Crystal & Case & Functional & Remark & ΔE$_{ads}$, reactive, from the gas phase (exothermic < 0) [eV] \\
\hline
NF$_3$/m-HfO$_2$(-111) (clean surface) & coverage 0.76 per nm², reacted: split into NO (with O from the surface, unbound) and 3 × F (on Hf), 3 F-N bonds opened & rev-vdW-DF2//r²SCAN+rVV10 & not checked against measurements; other products may be lower & -5.87 \\
adsorbed NF$_2$ on alpha-cristobalite SiO$_2$(101), 4.9 single SiOH/nm² & coverage 0.61 per nm², reacted: split into NOHF (with OH from the surface, unbound) and F (on Si), 1 F-N bond opened & HSE06-D3//r²SCAN+rVV10 & the same calculation in r2SCAN+rVV10 missed its lab check; other products may be lower & -1.39 \\
XeF$_2$(ads) on β-Si$_3$N$_4$(0001), surface termination 6.0 OH/nm² + 6.0 NH/nm² & coverage 0.67 per nm², reacted: split into Xe (unbound), F (on Si) and F (unbound), 2 Xe-F bonds opened & r²SCAN+rVV10 & not checked against measurements; the surface is metastable, as it has a lower form; other products may be lower & -1.37 \\
Si(100)-(2×1) with one H on each dimer atom and adsorbed CH$_2$ & coverage 0.85 per nm², reacted: CH3 (with H from the surface, on Si) & RPBE-D3//r²SCAN+rVV10 & not checked against measurements; other products may be lower & -4.76 \\
MoF$_6$ adsorbed on amorphous Al$_2$O$_3$ with 7.2 F per nm² & coverage 0.90 per nm², reacted: MoOF6 (with O from the surface, on Al) & RPBE-D3//r²SCAN+rVV10 & not checked against measurements; one small patch, and a learned potential made the glass; the surface is metastable, as it has a lower form; other products may be lower & -2.00 \\
CO on hydroxylated rutile SnO$_2$(110) (4.7 terminal OH, 4.7 bridging OH per nm²) & coverage 0.78 per nm², reacted: CO2 (with O from the surface, unbound) & RPBE-D3//r²SCAN+rVV10 & not checked against measurements; electrons probably enter the slab's conduction band, so it's sensitive to the cell and method; depends on the slab's thickness; other products may be lower & -0.43 \\
BCl$_3$ adsorbed on the clean AlN(10-10) surface & coverage 1.08 per nm², reacted: split into BCl2 (on Al and N) and Cl (on Al), 1 B-Cl bond opened & rev-vdW-DF2//r²SCAN+rVV10 & not checked against measurements; other products may be lower & -3.63 \\
RuO$_4$ at bare θ-TaN(0001) with Ta termination & coverage 1.12 per nm², reacted: split into Ru (on Ta) and 4 × O (on Ta), 4 Ru-O bonds opened & vdW-DF2 & the same calculation in r2SCAN+rVV10 missed its lab check; the surface is metastable, as it has a lower form; other products may be lower & -18.24 \\
H$_2$S adsorbed on the clean GaN(10-10) surface & coverage 1.01 per nm², reacted: split into SH (on Ga) and H (on N), 1 S-H bond opened & rev-vdW-DF2//r²SCAN+rVV10 & not checked against measurements & -2.54 \\
ZrCp(NMe2)3 adsorbed on Ru(0001), with a full layer of H in fcc hollows & coverage 0.99 per nm², reacted: ZrC11H24N3 (with H from the surface, unbound) & vdW-DF2 & not checked against measurements; other products may be lower & -1.17 \\
SiMe3(OEt) adsorbed on Mo(110), with half a layer of O in threefold hollows (2×1) & coverage 0.89 per nm², reacted: split into SiC3H9 (on O) and C2H5O (on Mo), 1 Si-O bond opened & vdW-DF2 & not checked against measurements; other products may be lower & -1.51 \\
HfCl$_4$/F-terminated TiN(111), the F filling every site of the would-be next N layer & coverage 1.08 per nm², reacted: split into HfFCl3 (with F from the surface, unbound) and Cl (on Ti), 1 Hf-Cl bond opened & r²SCAN+rVV10 & not checked against measurements; an idealized termination; other products may be lower & -0.75 \\
H$_2$Se on unpassivated, bare Ir(111) & coverage 0.98 per nm², reacted: split into Se (on Ir) and 2 × H (on Ir), 2 Se-H bonds opened & RPBE & the same calculation in r2SCAN+rVV10 missed its lab check; other products may be lower & -2.60 \\
AlMe3 adsorbed on hydroxylated wurtzite ZnO(0001), with 5.6 bridging OH per nm² & coverage 0.92 per nm², reacted: split into AlC2H6 (on O) and CH3 (on Zn), 1 Al-C bond opened & rev-vdW-DF2//r²SCAN+rVV10 & not checked against measurements; the slab has an unscreened polarization field; counts from the monomer, though the vapour can be largely dimers; other products may be lower & -3.03 \\
HfCl$_4$-adsorbed hydroxylated bixbyite In$_2$O$_3$ (111) surface, 3.4 bridging OH groups/nm² & coverage 0.56 per nm², reacted: split into HfCl3 (on In and O) and Cl (on In), 1 Hf-Cl bond opened & HSE06-D3//r²SCAN+rVV10 & not checked against measurements; other products may be lower & -3.79 \\
SiMe2Cl2 adsorbed on bare anatase TiO2(101) & coverage 0.86 per nm², reacted: split into SiC2H6Cl (on O and Ti) and Cl (on Ti), 1 Si-Cl bond opened & r²SCAN+rVV10 & not checked against measurements; other products may be lower & -1.53 \\